First-principles data

one Nb atom on free-standing monolayer 1T-PtS2 with one S vacancy in the upper face
functional: HSE06+rVV10 on r²SCAN+rVV10 geometries
remark: the same calculation in r2SCAN+rVV10 missed its lab check; a lower state that displaces an atom of the sheet isn't counted
E_bind at the most favourable binding site, free-atom reference, positive when bound: 6.51 eV

Ge(100)-(2×1), with one H on each dimer atom, etch step (*Ge)2(*GeH)GeF + HF(g) + HF(g) → (*Ge)2GeF2 + *GeH2 + HF(g) (HF breaking the Ge-Ge dimer bond, with a second HF as the proton's relay), 1.28 nm² cell
functional: r²SCAN+rVV10
bond length d_Ge–F in the product for the bond formed in the reaction: 1.75 Å
bond length d_Ge–H in the product for the bond formed in the reaction: 1.53 Å

Ni substituting for N in free-standing single-layer h-BN
functional: r²SCAN+rVV10
remark: such values missed their lab check
E(+1/0) - E_VBM: 1.56 eV
(+1/0) charge transition level relative to the vacuum level: -4.48 eV
E(0/-1) - E_VBM: 4.47 eV
(0/-1) charge transition level relative to the vacuum level: -1.57 eV

amorphous InGaZnO4 of low density (4.75 g/cm³), O atom (bonded to 1 In, 1 Ga and 1 Zn at 1.87 to 2.12 Å), defect-free, quenched sample 4
functional: LAK on r²SCAN geometries
remark: such values missed their lab check; a learned potential made the glass
¹⁷O quadrupolar coupling constant C_Q: 4.46 MHz

a-In–Ga–Zn–O with cation ratio In:Ga:Zn = 4:2:3, In atom (with a share of the trapped electrons; neighbours O at 2.11, 2.19, 2.21 and 2.26 Å; nearest metal In at 2.83 Å; 3.32 Å from the defect) at interstitial H (charge -1; as a hydroxyl; nearest metals Ga at 2.4 Å, Zn at 2.6 Å, Zn at 2.8 Å, In at 2.9 Å and Ga at 3.0 Å)
functional: r2SCAN
remark: not checked against measurements; a learned potential made the glass; metals trap two of the electrons, and in HSE06 such forms are almost never as stable as charge +1; without the cell's charged background, about 0.2 eV higher per unit of positive charge; with the core hole its sign may differ
ΔEB(In 1s, initial state) with respect to the pristine-film In average: 0.15 eV
initial-state In 1s core-level shift (CLS) from the same atom's binding energy in the pristine structure: 0.31 eV

diniobium carbide in No. 164, relaxed using the r2SCAN functional
functional: PBEsol + Boltzmann transport with a constant mean free path
remark: the same calculation in r2SCAN missed its lab check; the lattice has imaginary phonons at 295 K in one or more functionals
295 K Hall concentration (unsigned, from the mean Hall coefficient): 1.12 ×10²² cm⁻³
μ_Hall/ℓ (T = 295 K, MFP ℓ in nm): 2.76 cm² V⁻¹ s⁻¹

one Na atom on free-standing monolayer 1H-MoS2 with a 21.8° tilt boundary of pentagons and heptagons, with Mo-Mo bonds
functional: r²SCAN+rVV10
remark: this method missed its lab check
E_bind at the most favourable binding site, free-atom reference, positive when bound: 2.95 eV
energy at the penetration transition state, referenced to the free atom: 1.76 eV
energy change on moving one Na atom from the bulk to its most stable site: -1.82 eV
ETS for penetration vs. bulk Na: 2.89 eV
energy of the most strongly bound site measured from the adatom state on the pristine sheet: -1.46 eV
ETS for penetration vs. adatom on the pristine sheet: 3.26 eV

single gas-phase pair of neutral Ga and Cd atoms, b = 0 trajectory on the lowest electronic state found, as a function of relative translational energy
functional: scalar-relativistic PBE0
remark: not checked against measurements
apsis of the collision at 1 eV: 2.137 Å
apsis of the collision at 3 eV: 1.928 Å
apsis of the collision at 10 eV: 1.650 Å
apsis of the collision at 30 eV: 1.388 Å
apsis of the collision at 100 eV: 1.115 Å
apsis of the collision at 300 eV: 0.877 Å

zinc-blende indium phosphide, H(P) center, charge state +2, off-center H, free-carrier scattering neglected, defect concentration 1×10²⁰ cm⁻³
functional: r²SCAN + T-matrix and Boltzmann transport
remark: this method missed its lab check on dopants that give free carriers; the defect's scattering is probably a little low
relative lowering of the 300 K lattice thermal conductivity: 76 %
excess thermal resistivity at room temperature: 50 m K/kW

a-SiO2 terminated by OH at an areal density of 4.1 nm⁻², band of the O-H stretch of weakly hydrogen-bonded OH bonded to Si (the higher in wavenumber of 2 such; one mode per cell) at the reacting site before the step O-H* + O-MoCl4* → (O)2MoCl3* + HCl (earlier: MoCl5 binds at O-H and loses Cl as HCl), cell area 1.5 nm²
functional: PBEsol
remark: one small patch, and a learned potential made the glass
mean length of the bonds involved in the stretch: 0.979 Å

SiBr(CH3)2 on the (110) surface of tungsten
functional: rev-vdW-DF2
remark: some starts fell apart, so it may be short-lived
closest Br(ads)–W(surf) contact: 2.68 Å
d(C–Si) in the adsorbate: 1.91 Å
d(Si–Br) in the adsorbate: 2.69 Å

gas-phase protolysis InCp + HCOOH → In(HCOO) + CpH
functional: PBE0-D3(BJ)//ωB97X-D3(BJ)
298 K reaction enthalpy: 4.6 kJ/mol

O-site F in amorphous Ga-Zn mixed oxide ([Ga]:[Zn] = 5:1), relative to half a molecule each of F2 and O2, electron chemical potential at the CBM, O site originally bonded to Ga at 1.87, 1.93 and 1.95 Å
functional: HSE06 (relaxed in HSE06)
remark: a learned potential made the glass; not checked against measurements; one site in one model
E_form, charge state -1: 0.09 eV

scission of surface-bound Si(CH3)(OH) into surface-bound SiCH3 and OH on Mo(110)
functional: harmonic transition-state theory on RPBE//rev-vdW-DF2
lg(k_fwd/s⁻¹) at 200 °C: 11.1
lg(k_fwd/s⁻¹) at 300 °C: 11.5
lg(k_fwd/s⁻¹) at 400 °C: 11.7
log₁₀(k_−1/s⁻¹), reverse step, per site with θ = 1 for each reacting adsorbate, T = 300 °C: 4.6

elementary step CCOH* + * → CCO* + H* on Rh(211)
functional: harmonic transition-state theory on optB88-vdW//rev-vdW-DF2
remark: the same calculation in rev-vdW-DF2 missed its lab check on barriers
lg(k_fwd/s⁻¹) at 200 °C: 3.2
lg(k_fwd/s⁻¹) at 300 °C: 5.0
lg(k_fwd/s⁻¹) at 400 °C: 6.2
log₁₀(k_−1/s⁻¹), reverse step, per site with θ = 1 for each reacting adsorbate, T = 300 °C: 1.9

Ir(111) surface with an adatom, reaction Ir* + HCOOH(g) → Ir(HCOO)* + 0.5 H2(g) at the added Ir atom (originally bonded to 3 Ir), 1.59 nm² surface cell
functional: r²SCAN+rVV10
remark: not checked against measurements
ΔE of ligand uptake: -1.71 eV

polar orthorhombic (Pca21) Hf0.5Zr0.5O2 with Sn on 6.25% of the cation sites and uncompensated vacancies on 1.56% of the O sites, stress-free, one quasi-random Hf15Zr15Sn2O63 cell
functional: LDA
remark: not checked against measurements
polycrystalline bulk modulus in the Hill approximation: 212 GPa
isotropic aggregate shear modulus, (GV + GR)/2: 107 GPa

Mg in place of Al paired with Hf in place of Al at the 180° domain wall on (21-30) in wurtzite AlN, an IDB* with a kink every 2½ cells, whose step moves those kinks, charge 0, defect at (0.333, 0.667, 0) and (-0.333, 0.333, -0.5) of the non-polar parent's cell, one defect per 82 Å² of wall
functional: r²SCAN+rVV10
remark: not checked against measurements
binding energy of the defect to the domain wall, positive for attraction: 0.038 eV
absolute domain-to-domain energy difference of the defect: 0.077 eV

diamond cubic silicon in No. 227, Au(Si)-H(i) associate, charge -1, C1 but nearly Cs symmetry, local vibrational mode: the only one, mainly a stretch of Au-H
functional: HSE06 at r²SCAN's lattice
harmonic frequency calculated in the 64-atom host supercell with one k-point: 1938 cm^-1

magnesium oxide in No. 225, Cd(Mg) center, most stable configuration of each charge state
functional: r2SCAN
remark: not checked against measurements
relaxation volume in charge state +1 with the Fermi level at the valence band maximum: 8.7 Å³
relaxation volume (charge state +1, electron reservoir at the CBM): 18.5 Å³

near-interface Si dangling bond backed by three O, SiO2 on Si(001), 3.1 Å into the amorphous SiO2 from interface 1, total charge +1, reaction: Si-H + H on an anion → bare Si + H2
functional: r²SCAN + transition-state theory with a kT/h prefactor
remark: one path at one site in one model; the H2 is bound to the site; the same calculation in HSE06 missed its lab check
lg(kf/s⁻¹), ZPE-corrected, at 125 °C: 1.9
lg(kf/s⁻¹), ZPE-corrected, at 400 °C: 6.6
log10(k_reverse [s⁻¹]) at 125 °C, incl. ZPE: 11.0
log10(k_reverse [s⁻¹]) at 400 °C, incl. ZPE: 12.0

the gas-phase dissociation Rh(acac)(C2H4) → Rh(C2H4) + acac, acac: acetylacetonato
functional: PBE0-D3(BJ)//ωB97X-D3(BJ)
remark: not checked against measurements
bond cleavage energy at 0 K: 3.37 eV

OH adspecies on the Al termination of Al3Ti(110)
functional: r²SCAN+rVV10//rev-vdW-DF2
remark: the same calculation in rev-vdW-DF2 missed its lab check
formation energy relative to H2O(g) and H2(g): -1.36 eV

gas-phase electron-impact dissociative ionization SeS2 + e⁻ → S⁺ + SeS + 2e⁻
functional: B2GP-PLYP-D3(BJ)//ωB97X-D3(BJ)
remark: not checked against measurements
Eth (thermochemical, 0 K): 12.33 eV